[r2SCAN] MgCd₂Se₃ (space group P3m1, #156): frequency of the lowest Γ-point optical mode (negative values denote imaginary frequencies) = 22.95 1/cm, average high-frequency dielectric constant = 5.620, directionally averaged long-wavelength refractive index = 2.371